First-principles data

hexagonal barium tantalum sulfide (BaTaS3) (space group P6_3/mmc); DFT (r2SCAN); DOS within ~0.2 eV of EF 0.254 states/eV per atom
orthorhombic Ta-Nb-Mo-Al compound TaNb2MoAl12 (space group Pmmm); revTPSS (remark: doubtful: it includes the strain energy of another functional's geometry); formation energy -0.37 eV atom⁻¹